1. ordered Sn0.4Ge0.6 (space group R3m, #160): optB86b-vdW electronic density of states near the Fermi level (within about 0.2 eV) 0.059 states/eV per atom
2. PdFeOTe (space group P4/nmm, #129), pressurized to 3 GPa: GGA-PBEsol electronic density of states near the Fermi level (within about 0.2 eV) 0.789 states/eV per atom, DOS spin polarization near EF -39.35 %, largest on-site spin moment 2.656 μB
3. HgSn2ZnTe4 (space group C2/m): r²SCAN electronic density of states near the Fermi level (within about 0.2 eV) 0.386 states/eV per atom
4. CaCu2Ge2 (space group I4/mmm, #139): WC electronic density of states near the Fermi level (within about 0.2 eV) 0.311 states/eV per atom
5. B2 CoGa (space group Pm-3m), +2% uniaxial strain along [001]: HSE electronic density of states near the Fermi level (within about 0.2 eV) 0.319 states/eV per atom, average Fermi velocity 3.787 10⁵ m/s, elastic strain energy 2.957 meV per atom, uniaxial normal stress (compression negative) 3.543 GPa
6. LaZr5Al4 (space group P4/mmm, #123): HSE electronic density of states near the Fermi level (within about 0.2 eV) 0.621 states/eV per atom
7. Al4N2PSb (space group Pm, #6), +1.5% [001] uniaxial strain, lateral dimensions fixed: DFT-LDA electronic density of states near the Fermi level (within about 0.2 eV) 0.121 states/eV per atom, elastic strain energy 1.946 meV per atom, uniaxial normal stress (compression negative) 2.504 GPa
8. In2AlP2Bi (space group P-3m1, #164): MS0 electronic density of states near the Fermi level (within about 0.2 eV) 0.332 states/eV per atom
9. TiPtAu (space group P4/nmm, #129): r2SCAN+SOC electronic density of states near the Fermi level (within about 0.2 eV) 0.398 states/eV per atom
10. TiRhAg2 (space group I4/mmm, #139), pressurized to 4.5 GPa: GGA-PBEsol electronic density of states near the Fermi level (within about 0.2 eV) 0.409 states/eV per atom, average Fermi velocity 4.109 10⁵ m/s
11. C15 RbBi2: WC (remark: doubtful) electronic density of states near the Fermi level (within about 0.2 eV) 0.689 states/eV per atom
12. ScTiPt2 (space group P4/mmm, #123), using the ScTiNi2 cell parameters: rev-vdW-DF2+SOC electronic density of states near the Fermi level (within about 0.2 eV) 0.991 states/eV per atom
13. Ag4Pd4Ge (space group I4/mmm): r²SCAN electronic density of states near the Fermi level (within about 0.2 eV) 0.383 states/eV per atom
14. NbNi2 (space group Fd-3m): WC electronic density of states near the Fermi level (within about 0.2 eV) 1.712 states/eV per atom
15. YCuNiP2 (space group I-4m2, #119): optB88-vdW electronic density of states near the Fermi level (within about 0.2 eV) 0.494 states/eV per atom
16. VNi5 (space group Cmmm, #65): HISS electronic density of states near the Fermi level (within about 0.2 eV) 0.480 states/eV per atom
17. delta-AuSn (space group P63/mmc, #194), uniaxial [1-100] strain of +1%: r²SCAN electronic density of states near the Fermi level (within about 0.2 eV) 0.318 states/eV per atom, average Fermi velocity 11.96 10⁵ m/s, elastic strain energy 0.428 meV per atom, uniaxial normal stress (compression negative) 0.569 GPa
18. Co7Au (space group Fm-3m, #225): PBEsol+SOC electronic density of states near the Fermi level (within about 0.2 eV) 1.319 states/eV per atom, largest on-site spin moment 1.686 μB, maximum absolute site-resolved orbital moment m_orb 0.078 μB
19. Cu3Sn (space group P63/mmc, #194), +3% biaxial (11-20) strain at constant perpendicular cell length: LDA+SOC electronic density of states near the Fermi level (within about 0.2 eV) 0.294 states/eV per atom
20. Rh3NiGa2 (space group Cmmm, #65): HISS electronic density of states near the Fermi level (within about 0.2 eV) 0.159 states/eV per atom, DOS spin polarization near EF -21.89 %, largest on-site spin moment 1.415 μB
21. Zr4MoPd (space group P4/mmm, #123): HSE electronic density of states near the Fermi level (within about 0.2 eV) 0.994 states/eV per atom
22. Hf4IrAu (space group P4/mmm), +3% uniaxial strain along [001]: r2SCAN-L electronic density of states near the Fermi level (within about 0.2 eV) 0.509 states/eV per atom, uniaxial normal stress (compression negative) 2.808 GPa
23. SrIrCuZn (space group R3m, #160), uniaxial [1-100] strain of -0.5%: mBEEF electronic density of states near the Fermi level (within about 0.2 eV) 0.418 states/eV per atom, average Fermi velocity 5.024 10⁵ m/s
24. Y3Fe2Cd (space group P4/mmm, #123): GGA-PBEsol electronic density of states near the Fermi level (within about 0.2 eV) 1.419 states/eV per atom, DOS spin polarization near EF -57.73 %, VRH shear modulus G 25.92 GPa, aggregate Young's modulus Y (VRH) 68.65 GPa, elastic stiffness constant C11 99.90 GPa, elastic stiffness constant C12 42.46 GPa
25. Ta3WCo2 (space group Fmm2, #42): r2SCAN+rVV10 electronic density of states near the Fermi level (within about 0.2 eV) 0.809 states/eV per atom
26. KNaCd2Bi2 (space group P4mm), on the lattice of KNaMg2Bi2: AM05 electronic density of states near the Fermi level (within about 0.2 eV) 0.108 states/eV per atom
27. SrMoF6 (space group R-3): GGA-PBEsol electronic density of states near the Fermi level (within about 0.2 eV) 0.961 states/eV per atom, DOS spin polarization near EF 100 %, VRH shear modulus G 17.76 GPa, aggregate Young's modulus Y (VRH) 46.79 GPa, elastic stiffness constant C11 67.49 GPa, elastic stiffness constant C12 20.01 GPa
28. ZnAg (space group P-3m1, #164): GGA-PBEsol electronic density of states near the Fermi level (within about 0.2 eV) 0.276 states/eV per atom, average Fermi velocity 10.06 10⁵ m/s, free-carrier plasma energy averaged over all directions 8.246 eV, ωp (basal plane) 7.995 eV, c-axis unscreened plasma energy 8.725 eV, direction-averaged ρλ 9.233 10⁻¹⁶ Ω m²
29. HfPd3 (space group Pm-3m, #221): optB86b-vdW electronic density of states near the Fermi level (within about 0.2 eV) 0.302 states/eV per atom, average Fermi velocity 2.690 10⁵ m/s
30. EuGe2-type BaSi2: TM electronic density of states near the Fermi level (within about 0.2 eV) 0.404 states/eV per atom, average Fermi velocity 5.794 10⁵ m/s
31. Zr3V2Zn (space group P4/mmm, #123), using the Zr3Ti2Zn cell parameters: r²SCAN electronic density of states near the Fermi level (within about 0.2 eV) 1.551 states/eV per atom
32. W5Ru3 (space group Pm, #6): GGA-PBEsol electronic density of states near the Fermi level (within about 0.2 eV) 0.826 states/eV per atom, VRH shear modulus G 104.4 GPa, aggregate Young's modulus Y (VRH) 282.4 GPa, Poisson's ratio (Hill) 0.353, longitudinal wave speed cL in a polycrystal 5.216 km s⁻¹, vt (polycrystal) 2.488 km s⁻¹